First-principles data

compound & symmetry & system & theory & remark & result \\
\hline
Ti$_4$CN$_3$ & R$\bar{3}$m, rhombohedral & - & PET-OMat-S (machine-learned potential) & - & heat of formation -1.57 eV atom⁻¹ \\
Li$_2$GaPTe & - & (110) film, about 10 Å thick (on the ordered crystal's own axes), with Na for the outermost Li & revPBE & - & vacuum work function 2.36 eV \\
WTi3C4 & R-3m & (11-20) surface, 6.1 Å film & DFT-PBE & - & ⟨d$_{NN}$⟩ 2.036 angstrom; slab thickness between the outermost nuclei 4.677 angstrom; smallest interatomic separation 2.000 angstrom \\
W2Mo2S7Te & P3m1 & neutral Mo-on-W antisite (next to 6 S), 36-atom cell, from the pure elements & DFT (LDA) & doubtful: it includes the strain energy of another functional's geometry & E$_{form}$ -0.22 eV \\
cubic silicon nitride & - & neutral V$_{\mathrm{Si}}$ (4-fold site), 28-atom cell, Si-rich & DFT-PBEsol & doubtful: it includes the strain energy of another functional's geometry & E$_{form}$ 9.83 eV \\
CuSn$_4$ & Ccce, orthorhombic & (110) slab, 5.6 Å film & DFT-PBE & - & density of states N(E) averaged over approximately E$_F$ ± 0.2 eV 0.411 states/eV per atom \\
MgZnO2 & P3m1 & Ni substituting for Zn, 1 in 9 & DFT-PBEsol & - & total spin magnetic moment of the cell 2.018 μ_B; maximum atom-resolved spin moment 1.522 μ_B \\
VNbSe4 & P2/m & sheet, 2 layers & PBE+D3(BJ) & - & cleavage energy E$_{cl}$ 0.62 J/m^2 \\
Cs2AgBiF6 & Fm-3m & Zn substituting for Ag, 1 in 4 & DFT-PBEsol & - & a-axis length 9.285 angstrom; avg. dopant–NN distance (6 neighbors) 2.323 angstrom; atomic volume change ΔΩ/Ω$_0$ -1.067 % \\
cristobalite-type boron arsenate & I$\bar{4}$, tetragonal & neutral V$_{\mathrm{As}}$, 30-atom cell & DFT-PBEsol & - & mean outward relaxation of the nearest neighbours around the defect -0.419 angstrom; largest atomic shift in the host crystal 0.942 angstrom \\
CuPt-ordered In$_{0.5}$Ga$_{0.5}$Sb & R3m, rhombohedral & Cd$_{\mathrm{Ga}}$, under -1.5% of biaxial strain in the (0001) plane ({111} on the underlying cubic axes), 1 in 7 & DFT-PBEsol & - & a-axis length 4.400 angstrom; c 22.29 angstrom; avg. dopant–NN distance (4 neighbors) 2.765 angstrom; atomic volume change ΔΩ/Ω$_0$ 0.676 % \\
LaNi$_2$Ge$_2$ & I4/mmm, tetragonal & - & DFT-PBE & doubtful: it includes the strain energy of another functional's geometry & heat of formation -0.68 eV atom⁻¹ \\
InGa$_2$N$_3$ & P3m1, trigonal & neutral V$_{\mathrm{Ga}}$ (site 4 of 4), 36-atom cell & B3LYP & - & computed maximum gap around the Fermi energy 0.896 eV; computed E$_{LUMO}$ − E$_{HOMO}$ 0.896 eV; total spin magnetic moment of the cell 2.998 μ_B; maximum atom-resolved spin moment 0.513 μ_B \\
β-cuprous chloride & - & (11$\bar{2}$0) slab, 3.7 Å film & PBE+D3(BJ) & doubtful: it includes the strain energy of another functional's geometry & surface energy γ 0.26 J/m^2 \\
ScCdInO$_4$ & R3m, rhombohedral & - & r2SCAN+D3(BJ) & - & computed band gap 1.76 eV \\
Ba$_2$Mg$_4$PbSb$_3$ & P$\bar{4}$m2, tetragonal & - & PET-OMat-S (machine-learned potential) & - & incompressibility 35 GPa \\
Ga2AlP2Sb & P3m1 & (11-20) surface, 8.1 Å film & DFT-PBE & - & ⟨d$_{NN}$⟩ 2.415 angstrom; slab thickness between the outermost nuclei 7.354 angstrom; smallest interatomic separation 2.343 angstrom \\
Sr$_2$HfO$_4$ & Pbam, orthorhombic & (010) slab, 15.5 Å film & DFT-PBE & - & ⟨d$_{NN}$⟩ 2.204 angstrom; slab thickness between the outermost nuclei 14.00 angstrom; smallest interatomic separation 2.054 angstrom \\
SrCuNiAs$_2$ & I$\bar{4}$m2, tetragonal & - & PBE+rVV10L & - & density of states N(E) averaged over approximately E$_F$ ± 0.4 eV 0.400 states/eV per atom \\
carbon & Fd$\bar{3}$m, cubic & (111) slab, 16.5 Å film, hydrogen-capped & DFT-PBEsol & - & E$_{vac}$ − E$_{VBM}$ 3.46 eV \\
ordered GaP$_{0.8}$As$_{0.2}$ & Cm, monoclinic & - & DFT-PBEsol & - & cell volume per atom 20.6 Å³ per atom \\
BaSrZnAs$_2$ & P3m1, trigonal & - & PET-OMat-S (machine-learned potential) & - & C$_{44}$ 23.68 GPa \\
ZrSnTe4 & P-3m1 & Bi substituting for Sn, 1 in 4 & r2SCAN+D3(BJ) & - & a-axis length 4.059 angstrom; c 13.59 angstrom; avg. dopant–NN distance (6 neighbors) 3.049 angstrom; atomic volume change ΔΩ/Ω$_0$ 1.282 % \\
indium monosulfide & Pnnm, orthorhombic & (010) slab, 10.7 Å film & DFT (r2SCAN) & - & vacuum work function 4.41 eV \\